DFT results

compound; space group; functional; D(E) averaged from about 0.4 eV below to about 0.4 eV above EF [states/eV per atom]
Ca2ZnSn; P4/mmm; DFT-PBEsol; 0.425